DFT results

When Ba2GaO3Br (space group P4/nmm) is calculated with revPBE0, the calculated bandgap energy is 4.10 eV.
We ran LDA on IrPd (space group I4_1/amd) (at the lattice parameters of IrNi) and found that its calculated bandgap energy is 0.00 eV.
When RuNiPtTi (space group F-43m) is calculated with r2SCAN, the calculated bandgap energy is 0.00 eV.
We ran r2SCAN+rVV10 on LuScH4F2 (space group I4/mmm) and found that its calculated bandgap energy is 2.81 eV.
When Sr2Li2TiSe5 (space group C2/m) is calculated with HSE06, the calculated bandgap energy is 0.97 eV.
When C15Bi2O15W3 (space group P-1) is calculated with r2SCAN+rVV10, the calculated bandgap energy is 2.25 eV.
When PoBiBr (space group P3m1) is calculated with MS1, the calculated bandgap energy is 0.76 eV.
We ran LDA on Co5Pd (space group P4/mmm) (+3% isotropic strain within the (110) plane) and found that its calculated bandgap energy is 0.00 eV.
We ran PBEsol on In2Ga5PBi6 (space group R3m) and found that its calculated bandgap energy is 0.00 eV.
We ran HSE06+D3(BJ) on ordered ZrPtSe2.5Te1.5 (space group P3m1) (+1.2% isotropic strain within the (0001) plane) and found that its calculated bandgap energy is 0.00 eV.
When Ag3TlZrS4 (space group P-43m) (at the lattice parameters of Ag3TlTiS4) is calculated with PBEsol, the calculated bandgap energy is 1.93 eV.
When In2Al4As3P3 (space group P3m1) is calculated with HSE06, the calculated bandgap energy is 1.48 eV.
When Ca2NiN2 (space group C2/m) (+1% [010] uniaxial strain) is calculated with optB88-vdW, the calculated bandgap energy is 0.00 eV.
When NiPd5Cd2 (space group I4/mmm) is calculated with PBEsol, the calculated bandgap energy is 0.00 eV.
When ZnLuAlSe4 (space group I-4) is calculated with r2SCAN, the calculated bandgap energy is 2.87 eV.
We ran optB88-vdW on ordered In0.4Al0.6P0.8Sb0.2 (space group Imm2) and found that its calculated bandgap energy is 1.00 eV.
When rock-salt CoO (space group Fm-3m) (-0.8% biaxial strain in the (110) plane) is calculated with PBEsol+DMFT (remark: not the ground state), the calculated bandgap energy is 3.98 eV.
When Au2AlInO4 (space group R-3m) is calculated with HISS, the calculated bandgap energy is 1.91 eV.
When Li7TaO6 (space group R3) (+0.5% isotropic strain within the (10-10) plane) is calculated with r2SCAN-L, the calculated bandgap energy is 4.70 eV.
We ran LDA on CdAl4Sb4Se (space group R3m) (-1.2% [11-20] uniaxial strain) and found that its calculated bandgap energy is 0.71 eV.
We ran BEEF-vdW on Ca6Cd2N (space group Fm-3m) (-1% isotropic strain within the (111) plane) and found that its calculated bandgap energy is 0.00 eV.
We ran HSE06 on Ta3Nb2Fe (space group Cmmm) (opposite spins on successive (110) layers) and found that its calculated bandgap energy is 0.00 eV.
When ScHfTaO6 (space group P-31c) (-1.5% isotropic strain within the (0001) plane) is calculated with ωB97X, the calculated bandgap energy is 10.42 eV.
When YNiIn (space group P-62m) is calculated with LAK, the calculated bandgap energy is 0.00 eV.
When CH7N7O4 (space group Pc) (-2% biaxial strain in the (001) plane) is calculated with HISS, the calculated bandgap energy is 4.23 eV.
When C14H18Au2Cl4N2 (space group C2/m) is calculated with HSE06+D3, the calculated bandgap energy is 2.70 eV.
We ran HSE06 on Cs2NaMnH6 (space group P-3m1) (+3% biaxial strain in the (0001) plane) (remark: doubtful: the k-points may have missed a band edge, or a crossing of bands) and found that its calculated bandgap energy is 2.52 eV.
We ran GW (G₀W₀@r2SCAN) on C10H8BrN3O2 (space group P2_1/m) (-2% isotropic strain within the (001) plane) and found that its calculated bandgap energy is 4.76 eV.
When ordered Be2ZnSe2.5Te0.5 (space group P3m1) is calculated with r2SCAN, the calculated bandgap energy is 2.41 eV.
We ran HSE06 on NbMnGa (space group I4mm) and found that its calculated bandgap energy is 0.00 eV.
We ran HSE06 on Rh4Ni3PtGe4 (space group P-43m) (at 9 GPa) and found that its calculated bandgap energy is 0.00 eV.
We ran TPSSh on Rb2Sn2SbBi (space group P3m1) (remark: doubtful: the step to a band edge, which was taken from another method's bands, may not hold here) and found that its calculated bandgap energy is 0.44 eV.